First-principles data

CF₃OCHF⁻/CF₃OCHF₂ DEA channel (gas phase, F atom loss with anion rearrangement), parent molecule: difluoromethyl trifluoromethyl ether | PBE0-D3(BJ)//ωB97X-D3(BJ) (remark: not checked against measurements) | thermodynamic energy threshold E_thr at 0 K: 2.00 eV